Crystal  Symmetry  Functional  K0 [GPa]
hexagonal MgTeS3  P6_3  r²SCAN+rVV10  30
monoclinic Li6Sn4S5  C2/m  r²SCAN+rVV10  38
Na2Ga2SiP4  P-421m  DFT-r2SCAN  64
spinel CdRh2O4  -  DFT-r2SCAN  189
triclinic Sc2Fe  P-1  DFT-r2SCAN  69
orthorhombic Li2AuTaTe4  Pma2  DFT-r2SCAN  12
Ni2Be2Ga  I4/mmm  DFT-r2SCAN  174